Computed values

Calculations on one Cl atom captured by the Ta monovacancy in Ta2AlC in P6_3/mmc, hexagonal with RPBE on rescaled r2SCAN geometries (remark: not checked against measurements) yield a log10 of the vacancy concentration per host atom required to trap 50% of the Cl at 100 °C of -22.9, a log10 of the vacancy concentration per host atom required to trap 50% of the Cl at 400 °C of -13.1 and a log10 of the vacancy concentration per host atom required to trap 50% of the Cl at 800 °C of -8.5.
With r2SCAN+rVV10 on rescaled r2SCAN geometries, we obtain for one Cl atom captured by the Si monovacancy in TaSi2 in P6_222, hexagonal (remark: not checked against measurements) a log10 of the vacancy concentration per host atom required to trap 50% of the Cl at 100 °C of -79.7, a log10 of the vacancy concentration per host atom required to trap 50% of the Cl at 400 °C of -44.2 and a log10 of the vacancy concentration per host atom required to trap 50% of the Cl at 800 °C of -27.7.
With PBEsol on rescaled r2SCAN geometries, we obtain for one Cl atom captured by the Al monovacancy in Ni2Al3 in P-3m1, trigonal (lowest in energy of the symmetry-distinct Al sites) (remark: not checked against measurements; the lowest interstitial has a host atom off its site, which may take a high barrier to reach; in the undisturbed crystal it would dissolve less, bind to vacancies much more strongly and perhaps move faster; includes the vacancy's move to another kind of site) a log10 of the vacancy concentration per host atom required to trap 50% of the Cl at 100 °C of -33.2, a log10 of the vacancy concentration per host atom required to trap 50% of the Cl at 400 °C of -18.6 and a log10 of the vacancy concentration per host atom required to trap 50% of the Cl at 800 °C of -11.8.
Calculations on one Cl atom captured by the Co monovacancy in CoSi in P2_13, cubic with r²SCAN (remark: not checked against measurements; the small cell strains the interstitial, raising its energy) yield a log10 of the vacancy concentration per host atom required to trap 50% of the Cl at 100 °C of -50.4, a log10 of the vacancy concentration per host atom required to trap 50% of the Cl at 400 °C of -28.3 and a log10 of the vacancy concentration per host atom required to trap 50% of the Cl at 800 °C of -18.1.